## PdMn<sub>2</sub>Ba<sub>6</sub>Te<sub>3</sub>O<sub>18</sub> (space group P-3m1, #164)
r²SCAN+U results
mean atomic volume: 14.0 Å³/atom